Simulation summary

| Crystal | Space group | Method | Remark | Result |
|---|---|---|---|---|
| PdZrMg2 | P4/mmm | DFT-LDA | - | volume 17.9 Å³/atom |
| Sc4Ta4Sn3Ge | I4mm | HSE12s+SOC | - | density of states within about 0.4 eV of the Fermi level 0.627 states/eV per atom |
| HfLi2K2Se4 | C2/m | DFT (PBEsol) | without LO-TO splitting | highest zone-center phonon 427 cm-1 |
| BaSrSeSO8 | P3m1 | DFT-LDA | - | computed smallest direct gap 4.121 eV |